Calculated properties

r2SCAN + SOC predicts that hexagonal Zr2Fe3Si in P63/mmc, No. 194 has an orbital moments (spins along c, Zr) of -0.018 μB, an orbital moments (spins along c, Fe) of 0.049 μB, an orbital moments (spins along c, Si) of 0.001 μB, an orbital moments (spins along a, Zr) of -0.023 μB, an orbital moments (spins along a, Fe) of 0.054 μB and an orbital moments (spins along a, Si) of -0.003 μB.
r2SCAN + SOC gives orthorhombic CrNiIr2 in Pmmm, No. 47 an orbital moments (spins along c, Ni) of 0.023 μB, an orbital moments (spins along c, Ir) of 0.038 μB and an orbital moments (spins along b, Ir) of 0.033 μB.